DFT results

Within DFT (r2SCAN), Al substitutionals on Si sites at the (101) TB in C54 TiSi$_{2}$ (1.24 solute atoms per nm², with a the shortest axis and c the longest) is found to have a shortest Al-Si distance of 2.57 Å, a shortest Al-Ti distance of 2.62 Å, a Bader charge of the Al solute of 1.09 e and an expansion normal to the boundary, relative to the clean one of 0.01 Å.